## Ni1 O3 Se1 in Pnma, No. 62, -3% biaxial strain in the (001) plane
r²SCAN+rVV10 results
remark: not the ground state
theoretical E_g: 2.2 eV

## Cu12InSn2 in I4/m
DFT-r2SCAN results
theoretical E_g: 0.0 eV

## Cd5 Hg1 S1 Te5 in Pmm2, No. 25
M05 results
theoretical E_g: 2.1 eV

## Mo3 Ti1 in Fm-3m, No. 225
SCAN results
theoretical E_g: 0.0 eV

## AgGe2Te3 in C2/m, C2/m order
mBEEF results
theoretical E_g: 0.0 eV

## Ag5 Al4 Mg1 in P4/mmm, No. 123
DFT-r2SCAN results
remark: doubtful: it relaxed to a cell whose proportions differ from the given one's by over 8%
theoretical E_g: 0.0 eV

## Al1 Ni12 P3 in P4/mmm, No. 123, at 6 GPa
DFT-HSE06 results
theoretical E_g: 0.0 eV

## Al5 Ti1 Zn2 in C2/m, No. 12, -1% biaxial strain in the (010) plane
DFT-r2SCAN results
theoretical E_g: 0.0 eV

## As2 Ca2 O7 in P-1, No. 2
DFT (LDA) results
theoretical E_g: 3.5 eV

## PbI4 in I-42m
r²SCAN+D3(BJ) results
theoretical E_g: 0.7 eV

## MgSn3O4 in P4mm, at 2 GPa
DFT-HSE06 results
theoretical E_g: 1.1 eV

## Ag1 Cl6 Rb1 Ru1 in P312, No. 149
DFT-HSE06 results
remark: doubtful: the run may have ended in a false, metastable or unconverged electronic or spin state
theoretical E_g: 0.0 eV